Relaxed structures from a DFT study of the aqueous cleavage of the Al-O bond of AlF2(H2O)-OAl(OH)2(H2O) (a cluster model of Al2O3) by HF2⁻; 3 further explicit waters

They can include metastable forms and fragments. Learned potentials proposed many of the starting structures.

An intermediate (2 Al, 4 F, 13 H and 8 O atoms, charge -1, singlet), relaxed in B3LYP-D4 in a continuum of water:
27
pbc="F F F"
O 1.298 -1.306 1.558
Al -0.153 -1.557 0.547
O 1.002 -2.332 -0.887
O -1.198 -2.973 0.588
O -0.365 -0.15 -0.564
Al 0.876 1.116 -1.394
O 2.213 0.66 0.071
F -0.371 1.485 -2.651
F 0.231 2.391 -0.27
F 2.106 2.21 -2.071
F 1.563 -0.313 -2.321
O -0.989 1.859 1.97
O -1.325 -0.733 1.908
O -2.702 1.214 -1.399
H 1.142 -1.029 2.471
H 1.313 -1.613 -1.518
H -1.931 1.442 -1.971
H -0.503 2.076 1.128
H 3.075 0.398 -0.286
H -1.23 0.271 1.977
H -1.263 0.233 -0.595
H -0.979 -3.673 -0.04
H -0.398 2.135 2.687
H -2.272 -0.928 1.838
H 1.95 -0.07 0.715
H -2.875 2.016 -0.884
H 1.786 -2.83 -0.606

An intermediate (2 Al, 4 F, 13 H and 8 O atoms, charge -1, singlet), relaxed in B3LYP-D4 in a continuum of water:
27
pbc="F F F"
O -1.755 -1.488 -2.285
Al 1.692 -0.234 -0.272
O 2.884 -0.763 -1.454
O 2.036 0.252 1.414
O -0.066 0.015 -0.632
Al -1.411 1.187 0.073
O -0.305 1.354 1.754
F -0.498 2.615 -0.582
F -2.637 2.161 0.899
F -2.404 0.945 -1.409
F -0.736 -2.371 1.415
O 1.896 1.697 -0.82
O -2.194 -0.429 0.895
O 1.388 -2.089 0.237
H -2.19 -0.631 -2.065
H 3.27 -0.069 -2.005
H 2.16 -0.472 2.042
H 0.485 -2.25 0.733
H -0.21 2.274 2.046
H 0.628 0.964 1.737
H -2.744 -0.251 1.672
H 2.562 2.225 -0.351
H 1.026 2.185 -0.745
H -2.258 -2.154 -1.793
H -1.59 -1.227 1.124
H -0.487 -0.697 -1.158
H 1.457 -2.748 -0.47

The products' complex (2 Al, 4 F, 13 H and 8 O atoms, charge -1, singlet), relaxed in B3LYP-D4 in a continuum of water:
27
pbc="F F F"
O 0.198 3.422 2.505
Al -0.213 1.924 1.712
O 0.055 2.13 -0.112
O -1.889 1.397 1.822
O 0.858 0.67 2.269
Al 0.231 -1.339 -1.426
O -1.272 -2.342 -0.58
F -0.374 -1.927 -2.982
F 0.836 -1.141 0.238
F -0.79 0.159 -1.427
F 1.656 -0.49 -2.133
O 2.458 1.791 -1.08
O -2.356 -1.227 1.557
O 1.285 -3.093 -1.389
H -0.401 4.174 2.409
H -0.358 1.381 -0.653
H 1.545 -3.436 -2.26
H 2.22 0.935 -1.523
H -2.585 1.958 1.453
H -1.991 -1.623 2.363
H 0.925 -0.061 1.621
H -2.182 -0.247 1.648
H 2.727 2.386 -1.796
H -1.678 -1.914 0.234
H -2.003 -2.54 -1.185
H 2.089 -3.092 -0.846
H 1.011 2.146 -0.438

The reactants' complex (2 Al, 4 F, 13 H and 8 O atoms, charge -1, singlet), relaxed in B3LYP-D4 in a continuum of water:
27
pbc="F F F"
O 0.51 1.898 -2.544
Al -0.223 1.431 -1.026
O -1.947 1.174 -1.269
O 0.021 2.555 0.306
O 0.552 -0.109 -0.459
Al -0.038 -1.565 0.463
O 0.826 -2.831 -0.77
F 1.084 -2.096 1.656
F -1.537 -2.233 -0.064
F 3.052 -0.269 -1.209
F 3.356 -2.528 -1.097
O 0.285 1.551 2.742
O -3.234 0.56 0.971
O -0.982 -0.562 1.782
H 1.464 2.05 -2.564
H -2.22 0.629 -2.02
H -0.306 3.46 0.219
H -1.873 -0.182 1.519
H 0.436 -2.898 -1.656
H 1.82 -2.784 -0.896
H 3.247 -1.376 -1.161
H 1.227 1.396 2.91
H 0.244 2.008 1.852
H -2.844 0.797 0.081
H -3.94 -0.078 0.785
H 1.496 -0.182 -0.772
H -0.477 0.183 2.225

The reactants' complex (2 Al, 4 F, 13 H and 8 O atoms, charge -1, singlet), relaxed in B3LYP-D4 in a continuum of water:
27
pbc="F F F"
O 1.346 -1.754 -0.032
Al 1.043 -0.898 -1.552
O 0.018 0.145 1.308
O 1.825 0.678 -1.673
O -0.658 -0.386 -1.25
Al -1.377 0.807 0.066
O 1.212 -1.962 -2.918
F -1.949 1.834 1.373
F -2.636 1.282 -1.083
F 0.923 3.749 1.242
F 1.431 1.955 2.558
O -0.112 2.162 -0.579
O -1.008 -2.956 0.718
O -2.464 -0.732 0.69
H 2.222 -2.098 0.186
H 0.623 -0.577 0.998
H 2.764 0.781 -1.471
H -2.889 -0.6 1.552
H 1.274 -1.57 -3.8
H 1.194 2.879 1.923
H 0.573 0.82 1.782
H 0.694 1.745 -1.001
H 0.23 2.815 0.085
H -0.921 -3.357 1.596
H -0.102 -2.628 0.488
H -1.301 -0.537 -1.957
H -1.954 -1.597 0.751
